First-principles data

Ta6AgAu in Pm-3; DFT-LDA; density of electronic states g(E) within roughly 0.2 eV on either side of the Fermi level 1.516 states/eV per atom
Hf3RuRh2 in P4/mmm; MGGAC; density of electronic states g(E) within roughly 0.2 eV on either side of the Fermi level 0.720 states/eV per atom
Ga4MnNi in #123, constrained to the MnNiSi4 lattice; DFT (r2SCAN); density of electronic states g(E) within roughly 0.2 eV on either side of the Fermi level 0.365 states/eV per atom; spin polarisation of the electronic states near the Fermi level -17.14 %; max. atomic spin moment ms 2.306 μB
Ir3Pb2Sc2 in #160; PBEsol+SOC; density of electronic states g(E) within roughly 0.2 eV on either side of the Fermi level 0.389 states/eV per atom
AuCu I; DFT (PBEsol); density of electronic states g(E) within roughly 0.2 eV on either side of the Fermi level 0.292 states/eV per atom
NbTaW4 in #12; DFT (PBEsol); density of electronic states g(E) within roughly 0.2 eV on either side of the Fermi level 0.370 states/eV per atom
AlYZn2 in #194, constrained to the YPd2Al lattice; r²SCAN+SOC; density of electronic states g(E) within roughly 0.2 eV on either side of the Fermi level 0.201 states/eV per atom
211 MAX phase AlCV2, -0.8% equibiaxial strain in (11-20); vdW-DF2; density of electronic states g(E) within roughly 0.2 eV on either side of the Fermi level 0.624 states/eV per atom; E_strained − E_unstrained 1.778 meV atom⁻¹; mean biaxial stress (tension positive) -2.738 GPa
Br5IrRb2 in #123, constrained to the Cs2IrBr5 lattice; DFT (r2SCAN) (remark: doubtful: the cells may be in different spin or electronic states, so their differences needn't come from the stated change); density of electronic states g(E) within roughly 0.2 eV on either side of the Fermi level 0.854 states/eV per atom
AgCl6Cu in #149; DFT (r2SCAN); density of electronic states g(E) within roughly 0.2 eV on either side of the Fermi level 0.882 states/eV per atom
Cl6Hf2K in #162; hybrid DFT (HSE06); density of electronic states g(E) within roughly 0.2 eV on either side of the Fermi level 0.644 states/eV per atom
hcp Cu in #194; DFT (PBEsol); density of electronic states g(E) within roughly 0.2 eV on either side of the Fermi level 0.321 states/eV per atom; mean Fermi speed 9.990 10⁵ m/s; G_VRH 57.64 GPa; VRH Young's modulus 154.8 GPa; c11 246.2 GPa; c12 141.4 GPa; vs measured: Cu (Fm-3m): shear modulus 44 GPa (approximate value), Young's modulus 123 GPa (approximate)